Compound & Symmetry & Functional & Density of states within about 0.4 eV of the Fermi level [states/eV per atom] \\
\hline
W2TaN3 & Immm & LDA (VWN) & 0.474 \\